Simulation summary

crystal & space group & theory & remark & formation energy [eV per atom] \\
\hline
ordered Ba0.25Sr0.25Ca0.5O2 & No. 12 & DFT-LDA & doubtful: it includes the strain energy of another functional's geometry & -2.29 \\
W2IrPt & No. 65 & BEEF-vdW & doubtful: it includes the strain energy of another functional's geometry & -0.18 \\
Hg2Zn3SSe4 & R3m & GGA-PBEsol & - & -0.47 \\
TaRuP & No. 216 & GGA-PBEsol & - & -0.54 \\